Substitutional magnesium on the silicon site neighboring substitutional hafnium on the silicon site in beta-Si$_3$N$_4$ (net spin 1 μB at charge +1 and 0 μB at charge 0, in a metastable form at charge 0) was studied in DD-r2SCAN, where its total mass-weighted distortion ΔQ (+1/0) equals 1.25 amu^½ Å and its ΔR$_{max}$ between charge states +1 and 0 equals 0.14 Å.
Within BEEF-vdW on rev-vdW-DF2 geometries, an ordered monolayer of the thiol C6H6S (R-SH → RS* + H*, R = phenyl, H* on a surface anion) on clean (100) facet of MgO (4.55 molecules per nm², 2 per cell) (remark: this kind of calculation missed its lab check; such changes were mostly too negative; protons moved, so the layer isn't quite the equation's product) is found to have a coating-induced work function change Δφ from the vacuum level shift under flat-band conditions of 0.57 eV.
Within HSEsol, Y on Hf's site next to interstitial H in monoclinic HfO2 (P21/c) (in its lowest form at each charge) (remark: the supercell may bias an open shell's anisotropy; not checked against measurements) is found to have a strain derivative of the defect formation energy, dE_f/dε, for biaxial tension in the (001) plane, q = +1, E$_F$ at the VBM of -167 meV/% and a ∂E$_{form}$/∂ε for [100] uniaxial loading with free lateral relaxation, tensile strain positive, charge +1, Fermi energy at the VBM of -28 meV/%.
A Cl atom (in CH3AlClO3; bonded to Al; accepting an H bond from O) of the adsorbed product of the step O-AlMeCl* + O3 → O-AlCl(CH2-OOOH)* (earlier: AlMe2Cl monomer binds at O-H and loses Me as CH4) on hydroxylated α-cristobalite SiO$_2$(101) (single silanols, 4.9 OH/nm²) (coverage 0.61 per nm²) was studied in r2SCAN on r2SCAN+rVV10 geometries (remark: the product may have lower forms), where its Bader effective charge of chlorine in the ground state equals -0.80 e, its Bader charge of Cl with the core hole (hole charge included) equals 0.03 e and its ΔN$_{Bader}$ of the adsorbate (core-hole state minus ground state, overestimates charge transfer) equals 0.11.
Interstitial carbon diffusion in theta-Al$_2$O$_3$ (path: the lowest for long-range travel along one line, charge -2) was studied in r2SCAN meta-GGA (remark: it may have changed its form; not checked against measurements), where its activation energy for migration under +2% biaxial strain in the (001) plane equals 1.561 eV.
the anation of [Co(H$_2$O)$_6$]³⁺ by C$_6$H$_4$N$_3$⁻ in aqueous medium to yield [Co(C$_6$H$_5$N$_3$)(OH)(H$_2$O)$_4$]²⁺ and H$_2$O (ligand, in any protonation state: benzotriazole) was studied in ωB97M-V/C-PCM//B3LYP-D4 with no outer waters (remark: the same calculation in ωB97M-V/SMD missed its lab check), where its log K for binding at 25 °C equals 31.4.
The etch step (*Ge)2(*GeH)Ge(OH) + H2O(g) → (*Ge)(*GeH)Ge(OH)2 + *GeH (H2O breaking the Ge-Ge back bond) on germanium (100) surface in the 2×1 reconstruction with one hydrogen atom at each end of every dimer (1.28 nm² cell) was studied in HSE06-D3(BJ)//r2SCAN+rVV10 (remark: not checked against measurements), where its energy of adsorption before reaction (negative = favourable) equals -0.46 eV and its product energy relative to the separated reactants equals 0.57 eV.
amorphous solid Ni$_{45}$Al$_{30}$C$_{25}$ (melt-quenched) was studied in DFT (PBEsol) (remark: some light atoms bonded to each other; not fully relaxed; a learned potential made the glass), where its volumetric mass density equals 5.78 g/cm³.
The step running along the [1-12] direction on the (110) facet of Ir (Fm-3m, cubic) (unreconstructed, one layer high, from the vicinal (7 5 -1) surface with terraces 6.6 Å wide) was studied in LDA on rescaled PBEsol geometries (remark: rough, as it depends on the slab's thickness; such dipoles came out smaller than the few measured ones), where its step dipole moment per repeat unit (positive when it reduces the work function) equals -0.012 D.
Within HSE06 ΔSCF on r2SCAN geometries, the O atom (of those within 4 Å) whose 1s level changes most at an O vacancy holding two H (charge 0) in amorphous In-Ga oxide (In:Ga = 1:1) (remark: not checked against measurements; a learned potential made the glass; some sites include a lasting rearrangement of the glass) is found to have an O 1s XPS binding-energy shift from the element's mean in the defect-free film (8-site average) of -0.02 eV, an O 1s BE shift vs. the defect-free film's O mean (lowest of 8 sites) of -0.54 eV, an O 1s core-level binding energy shift relative to the O average in the defect-free film (maximum over 8 sites) of 1.03 eV and a 1-standard-deviation spread of the O 1s XPS chemical shift over 8 sites of 0.56 eV.
Within r2SCAN meta-GGA, O_i near the a-Al$_2$O$_3$/a-InGa$_3$Zn$_2$O$_8$ interface (0.2 Å into the amorphous InGa3Zn2O8 from interface 1, bonded to 1 O at charge +2, bonded to 2 Ga + 2 Zn at charge -2) (remark: one site in one model; a metastable level in HSE06; the glass itself may hold the carrier; its depth differs with its charge; the same calculation in HSE06 missed its lab check) is found to have a (-1/-2) charge transition level above the VBM of amorphous InGa$_3$Zn$_2$O$_8$ of 0.84 eV.
Within r2SCAN meta-GGA, S on As's site next to a vacancy of As in CuAu-I ordered InGaAs2 (P-4m2) (In and Ga in alternate (001) planes (the real alloy is mostly random), charge 0, C1 symmetry, local vibrational mode: the only one) (remark: may lie within the host's longitudinal optical band) is found to have a harmonic vibrational frequency of 276 cm^-1, a harmonic vibrational frequency (64-site supercell, single k-point) of 275 cm^-1 and a harmonic frequency with ³⁴S substituted for the defect's ³²S of 271 cm^-1.
the gas-phase dissociative electron attachment e⁻ + Se(NEtMe)2 → Se(NEtMe) + NEtMe⁻ was studied in ωB97M-V//ωB97X-D3(BJ) (remark: not checked against measurements), where its thermochemical onset at 0 K equals 1.18 eV.
Within PBEsol on HSE06 geometries, tin on a lattice site neighboring magnesium on a lattice site in C (Fd-3m, cubic) (charge +1, spin 1/2, about Cs symmetry, nucleus: Sn with 6 C at 1.97 to 2.31 Å and 1 Mg at 2.26 Å, part of the defect, 1.99 Å from the atom with the most spin) (remark: the isotropic part lacks core polarization) is found to have an a$_{iso}$(¹¹⁹Sn) of 346 MHz and an anisotropic part (A∥ − a)/2 of the ¹¹⁹Sn hyperfine interaction of -46.0 MHz.
Within r2SCAN on HSE06 geometries, Mg on Hf's site next to Si on Hf's site in HfZrO4 (Pc) (polar orthorhombic phase, Hf and Zr in alternate (001) planes, charge -1, spin 1/2, about C1 symmetry, nucleus: O with 1 Si at 1.60 Å and 1 Zr at 2.20 Å, 2.72 Å from the atom with the most spin) (remark: this charge is never the stable one) is found to have a ¹⁷O quadrupolar coupling constant C$_Q$ of -4.00 MHz and a ∫(ρ↑ − ρ↓) dV over the atom's Voronoi cell of 0.050 electrons.
Within PBEsol on rescaled r2SCAN geometries, O at a vacancy trap on the Al sublattice of Al1 N1 Ti2 (P6$_3$/mmc, hexagonal) (O next to 3 Ti, including the vacancy's formation, O taken from O2 gas, removed Al referred to the pure element) (remark: not checked against measurements) is found to have an E$_{sol}$ (no ZPE) of -1.09 eV and a heat of solution with the ZPE correction calculated in r2SCAN of -1.06 eV.